We ran r²SCAN on the C–F complex (C$_\text{Ge}$–F$_\text{i}$) in diamond-cubic germanium (No. 227) (at the measured lattice, charge +1, atom: Ge with 1 F at 1.88 Å, 1 C at 2.03 Å and 2 Ge at 2.49 Å, 1.9 Å from the defect) and found that its Bader charge of Ge (ground state) is 0.77 e and its change in the Bader charge of Ge (from the perfect crystal) is 0.77 e.